With r2SCAN, we obtain for Ge2Pt7Y (I4/mmm) a product of resistivity and electron mean free path along the least favourable axis of 24.7 ×10⁻¹⁶ Ω m². With r2SCAN, we obtain for the 121Sb Mössbauer spectrum of As2SbSc6Te3 (C2/m) an isomer shift at Sb nuclei (InSb standard) of 1.52 mm/s, a quadrupole coupling eQV_zz at the Sb site of -0.98 mm/s, an electric field gradient (EFG) Vzz at antimony nuclei of 2.25 ×10²¹ V/m² and a η of the EFG at Sb of 0.09. Calculations on GeKS4Y (P2_1) with r2SCAN+rVV10 shifted to the HSE06 gap yield a long-wavelength index of refraction of 2.20, a high-frequency relative permittivity of 4.85, a real part of the complex refractive index at 589 nm of 2.29, a birefringence in the long-wavelength limit of 0.104, a Δn at 589 nm of 0.125 and a constringence of 18. Calculations on Ga2LaPtRu (P4/nmm) with r2SCAN yield an ωp of 3.56 eV, an rms Fermi velocity ⟨v_F²⟩^(1/2) of 3.76 ×10⁵ m/s, a λ × ρ0 of 15.9 ×10⁻¹⁶ Ω m², a lowest plasma frequency ωp of 2.89 eV, an ωp,max of 3.85 eV and a ρ × λ (best axis) of 14.2 ×10⁻¹⁶ Ω m². Calculations on BiFO2Zn (P4mm) with r2SCAN yield an electric field gradient (EFG) Vzz at bismuth nuclei of -32.9 ×10²¹ V/m², a η of the EFG at Bi of 0.00, a size of the Bi NMR quadrupolar coupling CQ of 336 MHz, a highest Bi NQR frequency of 55.9 MHz, an electric field gradient (EFG) Vzz at zinc nuclei of 3.01 ×10²¹ V/m² and a η of the EFG at Zn of 0.00. Calculations on PdRu3Y4 (P4/mmm) with r2SCAN yield a shear elastic modulus of 46.9 GPa, a Young's modulus of 124 GPa, a Poisson coefficient of 0.32, a ρ of 7.96 g cm⁻³, a bulk modulus of 113 GPa and a universal anisotropy index (5G_V/GR + KV/KR − 6) of 0.35. Calculations on Y5Co2Au2 (P-1) with r2SCAN yield a total magnetic moment per atom of 0.00 Bohr magnetons per atom. Calculations on Na4MnTeO6 (C2) with r2SCAN+U yield an electric field gradient (EFG) Vzz at manganese nuclei of 3.51 ×10²¹ V/m², a η of the EFG at Mn of 0.19, a size of the Mn NMR quadrupolar coupling CQ of 28.0 MHz, a highest Mn NQR frequency of 8.34 MHz, an electric field gradient (EFG) Vzz at tellurium nuclei of -2.31 ×10²¹ V/m² and a η of the EFG at Te of 0.05. With HSE06, we obtain for Sn2Se3 (Pnma) a calculated VBM–CBM gap of 0.65 eV. With r2SCAN shifted to the HSE06 gap, we obtain for MgO6Pt3 (Cmmm) a calculated offset of the absorption onset above the band gap of 0.19 eV, a direct absorption edge (α = 10 μm⁻¹) of 1.74 eV, a direct absorption coefficient at 589 nm of 8.0 per μm and an ideal PCE at 0.5 μm absorber thickness (direct transitions only) of 27.5 %. Calculations on Zr2Be2Tl (Cmmm) with r2SCAN yield an ωp of 3.37 eV, an rms Fermi velocity ⟨v_F²⟩^(1/2) of 3.99 ×10⁵ m/s, a λ × ρ0 of 18.6 ×10⁻¹⁶ Ω m², a lowest plasma frequency ωp of 2.50 eV, an ωp,max of 4.15 eV and a ρ × λ (best axis) of 13.6 ×10⁻¹⁶ Ω m². With HSE06, we obtain for BaCo2CuF8 (P-1) a calculated minimum direct band gap of 3.47 eV.